r2SCAN ΔSCF on r2SCAN+rVV10 geometries run on fluorinated (001) surface of monoclinic HfO2 with a bridging F coverage of 7.6 nm⁻², surface Hf atom (bonded to 4 O and 2 F, and to F of the adsorbate; 1.0 Å below the adsorbate-free surface's top heavy atom) beside reacted ClF3 (split into ClF2 (on O) and F (on Hf)), coverage 0.95 per nm² (remark: its lab check passed, but had no case like this; one of several forms of this termination; the surface is metastable, as it has a lower form; its calibration, in a metal, may not carry over; other products may be lower; less sure for a transition metal in a compound) finished: core-level Hf 4f7/2 binding energy (from the vacuum level of the adsorbate-free surface, calibrated to one measured line) = 22.95 eV
rev-vdW-DF2 run on reaction Ir(EtCp)* → Ir(cyclo[C(CH2CH2)CHCHCHCH])* + H* on Ir(100) (remark: this method puts whole depositions too far uphill; an adsorbate's ring lies on the surface, and has nearly left its metal) finished: reaction energy (each species adsorbed separately) = -0.51 eV
PBEsol with a finer k-mesh on r2SCAN+rVV10 geometries run on orthorhombic (Pca2_1) Hf0.5Zr0.5O2(001) ferroelectric capacitor with B-terminated ZrB2(0001) electrodes at zero bias, 8 cation planes thick, ordered alloy, AlB2-type ZrB2 strained to fit the film, abrupt single-domain model, polarization counted from cubic fluorite (remark: the same calculation in HSE06 missed its lab check) finished: electron barrier (interface that the polarization points toward) = 2.35 eV, hole barrier (interface that the polarization points toward) = 1.74 eV
r2SCAN run on a-InGaO (In:Ga = 1:2), O atom (bonded to 2 In and 1 Ga; 2.00 Å from the defect) at an O vacancy (charge 0; the missing O was bonded to 2 In and 1 Ga; nearest metals Ga at 1.4 Å, In at 2.1 Å, In at 2.5 Å, Ga at 2.9 Å and Ga at 3.3 Å) (remark: such values missed their lab check; a learned potential made the glass) finished: quadrupole coupling C_Q of ¹⁷O = 5.49 MHz, field-gradient asymmetry η = 0.34
r2SCAN run on amorphous Ga-Zn oxide (Ga:Zn = 1:1), Ga atom (bonded to 4 O; 2.74 Å from the defect) at interstitial H (charge -1; as H on metal; nearest metals Zn at 1.7 Å, Ga at 1.8 Å, Zn at 2.6 Å, Ga at 2.7 Å and Zn at 2.7 Å) (remark: such values missed their lab check; a learned potential made the glass; usually not the lowest form at this charge) finished: quadrupole coupling C_Q of ⁷¹Ga = -15.5 MHz, field-gradient asymmetry η = 0.85
HSE06 ΔSCF on r2SCAN+rVV10 geometries run on α-quartz SiO2(0001) with 9.7 geminal silanols per nm², C atom (in C6H20AlN3; bonded to 3 H and N; C-N 1.45 Å) of reacted Al(NMe2)3 (turned into C6H20AlN3 (with H2 from the slab, on O)), coverage 0.70 per nm² (remark: its lab check passed, but had no case like this; other products may be lower) finished: core-level C 1s binding energy (from the vacuum level of the adsorbate-free surface, calibrated to one measured line) = 291.21 eV
RPBE run on manganese diffusing along a symmetric Σ3 (112)[1-10] tilt grain boundary in BCC molybdenum (remark: the same calculation in r2SCAN missed its lab check) finished: energy of the substitutional Mn above the most stable state of Mn there = 0.00 eV, energy of the pair of substitutional Mn and a vacancy on Mo sites above the most stable state of Mn there = 2.41 eV, energy of the Mn interstitial or interstitialcy above the most stable state of Mn there = 3.02 eV
r2SCAN on HSE06 geometries run on β-Si3N4 in P63/m, C on N's site next to Mg on Si's site, charge 0, spin 1/2, on the N site with 3 Si at a mean 1.73 Å, about C1 symmetry, nucleus: Mg with 3 N at 1.90 to 1.92 Å and 1 C at 2.27 Å, part of the defect, 2.27 Å from the atom with the most spin finished: quadrupole coupling eQVzz/h of ²⁵Mg = 23.7 MHz, net spin on the atom (in its Voronoi cell) = 0.051 electrons
HSE06 run on rutile SnO2 in P4_2/mnm, no. 136, N replacing O, net spin 1 μB at charge +4 and 2 μB at charge +3, in a metastable form at charge +3 (remark: it has rearranged away from the named sites; the same atoms are lower as another defect; one charge is never the lowest (negative U); such values missed their lab check) finished: relaxation energy (charge +4, from the geometry of charge +3) = 0.82 eV, Huang Rhys factor (charge +4, from the geometry of charge +3) = 26, effective phonon energy (charge +4, along the +4/+3 configuration coordinate) = 24 meV, effective phonon energy (charge +3, along the +4/+3 configuration coordinate) = 17 meV, emission width at 0 K (hole capture at charge +3) = 0.48 eV
PBEsol ΔSCF on r2SCAN+rVV10 geometries run on clean β-Ga2O3(010) surface, C atom (bonded to 3 H and N; one of 8 alike) of intact adsorbed Hf(NMe2)4, coverage 0.73 per nm² (remark: its lab check passed, but had no case like this; the surface is metastable, as it has a lower form; partly dissociated, with a bond stretched by over 18%; a bond of the surface opens) finished: core-level C 1s binding energy (from the vacuum level of the adsorbate-free surface, calibrated to one measured line) = 291.35 eV
DD-PBE0 on HSE06 geometries run on corundum (Al2O3), Mg replacing Al adjacent to Hf replacing Al, charge +1, spin 1/2, about C1 symmetry, nucleus: Hf with 6 O at 1.97 to 2.14 Å, part of the defect, 4.34 Å from the atom with the most spin (remark: the isotropic part lacks core polarization) finished: isotropic ¹⁷⁷Hf hyperfine coupling a = 0.15 MHz, axial ¹⁷⁷Hf hyperfine coupling b (A∥ = a + 2b) = 0.20 MHz
r2SCAN+rVV10 run on adsorbate-free Ru (0001) facet, surface Ru atom (bonded to 9 Ru, and to 2 C of the adsorbate; 0.1 Å above the adsorbate-free surface's top heavy atom; one of 2 alike) beside intact adsorbed CpH, coverage 0.99 per nm² finished: shortest bond length Ru-Ru = 2.65 Å, longest bond length Ru-Ru = 2.73 Å, shortest bond length Ru-C (to the adsorbate) = 2.17 Å, longest bond length Ru-C (to the adsorbate) = 2.25 Å
r2SCAN run on Ni on the Si site at the coincidence interface between tetragonal MoSi2(110) and Ti-terminated TiN(111), substituting on the most compressed Si site, one solute atom per 0.71 nm², matched at 4:9 surface cells, rotated by 0.1°, TiN strained by 0.9% and 0.6% (remark: not checked against measurements; an idealized interface, with no sites tried inside the TiN) finished: segregation energy from a substitutional site in bulk MoSi2 (negative if bound) = -0.57 eV
rev-vdW-DF2 run on Al(111) (clean surface), ordered monolayer of the phosphonic acid C12H24F3O3P (R-PO(OH)2 → RPO3H* + ½ H2, R = 12,12,12-trifluorododecyl), 4.84 molecules per nm², 1 per cell (remark: not checked against measurements; a thicker slab binds a little more weakly) finished: reaction energy per molecule (from the uncoated surface and the gas, negative if favourable) = -3.37 eV, reaction energy per area (from the uncoated surface and the gas, negative if favourable) = -16.3 eV/nm²
binary-encounter-Bethe (BEB) theory on G0W0 levels//ωB97X-D3(BJ) run on gaseous SiMe(OH), name: hydroxo(methyl)silicon (remark: not checked against measurements) finished: total electron-impact ionization cross section at 70 eV = 8.77 Å², total electron-impact ionization cross section at 100 eV = 8.43 Å², total electron-impact ionization cross section at 200 eV = 6.60 Å², total electron-impact ionization cross section at 500 eV = 3.84 Å², total electron-impact ionization cross section at 1000 eV = 2.32 Å²
PBEsol on HSE06 geometries run on wurtzite GaN in P6_3mc, no. 186, vacancy on the Ga sublattice adjacent to S replacing N, charge +1, spin 3/2, about C3v symmetry, nucleus: Ga with 4 N at 1.94 to 1.95 Å, 3.49 Å from the atom with the most spin, mean of 3 alike (remark: the ground state is unsure; the isotropic part lacks core polarization) finished: isotropic ⁶⁹Ga hyperfine coupling a = -3.81 MHz, axial ⁶⁹Ga hyperfine coupling b (A∥ = a + 2b) = 0.22 MHz
r2SCAN+rVV10 run on single zinc adatom at an A-type step, with its square microfacet, on Au(111) finished: distance to the nearest Au atom (at the step's foot) = 2.54 Å, Bader charge (at the step's foot) = 0.57 e, magnitude of its Hirshfeld spin moment (at the step's foot) = 0.00 μB
PBEsol run on bare (111)-oriented Rh, band of the C-H stretch of CH bonded to two C and Ru (5 modes per cell) at the reacting site after the step RuCp2 → Ru(C5H5)* + C5H5*, 1.0 nm² cell (remark: the product may have lower forms) finished: mean length of the stretching bonds = 1.090 Å
optB88-vdW//rev-vdW-DF2 run on the reaction Ti(CH3)2Cp2* → Ti(CH3)2(Cp)* + (Cp)* on Si/Ti-terminated Ti5Si3(0001) (remark: this method puts whole depositions too far uphill; the program warned about an electronic state) finished: reaction energy (each species adsorbed separately) = -2.22 eV
ωB97X-D3(BJ) run on transition state of the gas-phase ligand exchange Cu(iPr-amd) + SiCl4 → CuCl + SiCl3N(C(CH3)(NCH(CH3)2))(CH(CH3)2), singlet path; iPr-amd: N,N'-diisopropylacetamidinate finished: Si-N distance (forming bond) = 2.76 Å, Si-N Mayer bond order (forming bond) = 0.17
LDA run on wurtzite GaN with Sr on 4.17% of the cation sites and Zr on 4.17% of the cation sites, stress-free, one quasi-random Ga44Sr2Zr2N48 cell, uniform polarization reversal through the layered hexagonal structure (remark: the same calculation in r2SCAN+rVV10 missed its lab check; real films switch at far lower fields) finished: intrinsic coercive field from the path's steepest slope (forward) = 36.7 MV/cm, intrinsic coercive field from the path's steepest slope (backward) = 35.5 MV/cm
HSE06 run on 2H-WS2, interstitial H, net spin 0 μB at charge +1 and 1 μB at charge 0, in a metastable form at charge +1 (remark: such energies were too low in their lab check) finished: vertical photoionization energy (electron release from charge 0) = 1.26 eV, vertical emission energy if radiative (hole capture at charge 0) = 0.26 eV
optB88-vdW//rev-vdW-DF2 run on EtCp–SiI3 bond scission in adsorbed cyclo[C(CH2CH3)(SiI3)CHCHCHCH] on Co/Si-terminated CoSi2(110) (both fragments adsorbed) (remark: the same calculation in rev-vdW-DF2 missed its lab check) finished: activation barrier from the adsorbed reactant = 0.55 eV, energy of the transition state relative to the gas-phase reactant = -0.78 eV
r2SCAN with a full core hole run on amorphous indium gallium zinc oxide with an atomic ratio of In:Ga:Zn = 5:1:6, O atom (neighbours Zn at 2.00 Å (which has 4 O), Zn at 2.01 Å (4 O), In at 2.14 Å (6 O), In at 2.34 Å (6 O)), defect-free, quenched sample 6, 1 eV broadening, energy scale calibrated to ZnO's measured peak (remark: not checked against measurements; a learned potential made the glass) finished: peak cross-section of the O K-edge absorption (1st of 2 peaks) = 1.10 Mb, peak cross-section of the O K-edge absorption (2nd of 2 peaks) = 1.01 Mb